Computed values

| crystal | space group | theory | result |
|---|---|---|---|
| trigonal HgZnSSe | P3m1, no. 156 | PET-OMAD-S+D3(BJ) (machine-learned potential) | stiffness matrix element C44 15.16 GPa; ν_VRH 0.370; polycrystalline longitudinal sound velocity 3.642 km/s; transverse wave speed c_T in a polycrystalline solid 1.652 km/s; Debye temperature Θ_D from the average sound velocity 194.9 K |
| trigonal Ru7Ir3 | P3m1, no. 156 | MACE-MPA-0 (machine-learned potential) | stiffness matrix element C44 183.6 GPa |
| HfNbN2 | P-6m2 | PET-OMat-S (machine-learned potential) | stiffness matrix element C44 121.4 GPa; ν_VRH 0.279; polycrystalline longitudinal sound velocity 6.645 km/s; transverse wave speed c_T in a polycrystalline solid 3.680 km/s; Debye temperature Θ_D from the average sound velocity 544.6 K |
| rhombohedral In5P4As | R3m, no. 160 | PET-OMat-S (machine-learned potential) | stiffness matrix element C44 26.44 GPa |
| rhombohedral Pb5S4Se | R-3m, no. 166 | PET-OMat-S (machine-learned potential) | stiffness matrix element C44 40.14 GPa; ν_VRH 0.273; polycrystalline longitudinal sound velocity 3.316 km/s; transverse wave speed c_T in a polycrystalline solid 1.852 km/s; Debye temperature Θ_D from the average sound velocity 203.1 K |
| trigonal Ge7C | P3m1, no. 156 | PET-OMat-S (machine-learned potential) | stiffness matrix element C44 40.83 GPa; ν_VRH 0.229; calculated Vickers hardness (empirical relation) 6.621 GPa; polycrystalline longitudinal sound velocity 4.907 km/s; transverse wave speed c_T in a polycrystalline solid 2.910 km/s; Debye temperature Θ_D from the average sound velocity 348.6 K |
| tetragonal MnFeNi2 | P4/mmm, no. 123 | SevenNet-0 (machine-learned potential) | stiffness matrix element C44 68.62 GPa; ν_VRH 0.338; polycrystalline longitudinal sound velocity 4.222 km/s; transverse wave speed c_T in a polycrystalline solid 2.090 km/s; Debye temperature Θ_D from the average sound velocity 313.2 K |
| tetragonal Mg4OF6 | P4_2/nmc, no. 137 | SevenNet-0 (machine-learned potential) | stiffness matrix element C44 18.14 GPa; ν_VRH 0.314; polycrystalline longitudinal sound velocity 6.326 km/s; transverse wave speed c_T in a polycrystalline solid 3.296 km/s; Debye temperature Θ_D from the average sound velocity 497.9 K |
| tetragonal Cs2RbGa9 | I-4m2, no. 119 | PET-OMat-S (machine-learned potential) | stiffness matrix element C44 21.54 GPa; largest normal-mode wavenumber at the simulation cell's Brillouin-zone center 233.4 cm⁻¹; mixing energy relative to RbGa3 and CsGa3 in the I-4m2 structure -2.409 meV per atom; ν_VRH 0.200; polycrystalline longitudinal sound velocity 3.363 km/s; transverse wave speed c_T in a polycrystalline solid 2.060 km/s |
| GaAlTe2 | P3m1 | PET-MAD-S 1.6+D3(BJ) (machine-learned potential) | stiffness matrix element C44 9.29 GPa |
| tetragonal PdZnAl4 | I422, no. 97 | PET-OMat-S (machine-learned potential) | stiffness matrix element C44 10.55 GPa; ν_VRH 0.406; polycrystalline longitudinal sound velocity 5.026 km/s; transverse wave speed c_T in a polycrystalline solid 2.000 km/s; Debye temperature Θ_D from the average sound velocity 266.2 K |
| TiNiSi4 | R-3m | PET-OMat-S (machine-learned potential) | stiffness matrix element C44 88.75 GPa |